NbP (space group I41md)
functional: DFT (r2SCAN)
lattice constant a: 3.339 Å
lattice constant c: 11.46 Å
density: 6.440 g/cm³
mean distance to the nearest neighbour: 2.540 Å
experiment: a = 3.325, c = 11.38 Å (NbP type, room-temperature phase), density = 6.5 g/cm³ (tetragonal, 298 K)